DFT results

crystal, system, method, remark, electric quadrupole coupling constant C_Q of the O-17 nucleus [MHz], η_Q
a-InGaZnO₄ at a low density of 5.24 g/cm³, "O atom (bonded to 1 In and 2 Ga; 2.80 Å from the defect) at an O vacancy holding two H (charge +2; as one H on metal and a hydroxyl; the missing O was bonded to 2 Ga and 1 Zn; nearest metals Ga at 1.9 Å, Ga at 1.9 Å, Zn at 2.6 Å, In at 3.6 Å and Ga at 3.8 Å)", r²SCAN, such values missed their lab check; a learned potential made the glass, 3.48, 0.52